DFT results

1. Re at the coincidence interface of Mo(110) with N-terminated wurtzite AlN(000-1), most stable site, one solute atom per 0.84 nm², matched at 6:5 surface cells, rotated by 19.5°, AlN strained by 1.4% and -0.6%: r²SCAN (remark: an idealized interface, with no sites tried inside the AlN) d_min(Re-Mo) at the Re solute 2.69 Å, Q_Bader(Re solute) -0.78 e, rhenium solute atomic volume from Voronoi analysis 15.4 Å3